First-principles data

## Ca2IrNi3P4 (P-4m2), under an applied pressure of 8 GPa
PET-OMat-S (machine-learned potential) results
V/N: 14.1 A^3/atom

## USSe (Pnma)
rVV10 results
V/N: 22.7 A^3/atom

## TiNb2WC4 (R3m)
r²SCAN results
V/N: 10.7 A^3/atom

## HfZr2Pt2NiAl3 (Ima2)
SevenNet-l3i5 (machine-learned potential) results
V/N: 17.3 A^3/atom

## CaScTl6 (P4/mmm)
r²SCAN results
V/N: 26.5 A^3/atom

## Na2TlInBr4 (Imma)
r²SCAN results
V/N: 31.4 A^3/atom

## Ag12CuIn3 (P4/mmm), +2.4% uniaxial strain along [110]
r²SCAN results
V/N: 17.9 A^3/atom

## InGa7Te3Se5 (P3m1)
HSE06+D3 results
V/N: 27.7 A^3/atom